{"formula": "O vacancy in the interfacial region of orthorhombic Hf0.5Zr0.5O2(100) on amorphous Al2O3", "case": "a-Al2O3 side, 5.1 Å from interface 1, site with 3 Al nearest neighbors", "xc": "HSE06", "remark": "one site in one model; a metastable level; a nearby site is lower; a lower state of another sort isn't counted; a lower structure may be missing; this method missed its lab check", "transition level above valence band of orthorhombic Hf0.5Zr0.5O2 (+2/+1) [eV]": 4.59, "transition level below conduction band of orthorhombic Hf0.5Zr0.5O2 (+2/+1) [eV]": 0.97, "transition level above valence band of amorphous Al2O3 (+2/+1) [eV]": 4.08, "transition level below conduction band of amorphous Al2O3 (+2/+1) [eV]": 1.36}
{"formula": "O atom in an interstitial position near the boundary between orthorhombic Hf0.5Zr0.5O2(100) and amorphous SiO2", "case": "3.0 Å into the orthorhombic Hf0.5Zr0.5O2 from interface 2, bonded to 1 Hf + 2 Zr at charge +1, bonded to 1 Hf + 2 Zr at charge -2", "xc": "r2SCAN", "remark": "one site in one model; includes a wider rearrangement of the stack; the defect moves or rebonds away from this site; its depth differs with its charge; the same calculation in HSE06 missed its lab check", "transition level above valence band of orthorhombic Hf0.5Zr0.5O2 (+1/0) [eV]": 0.74}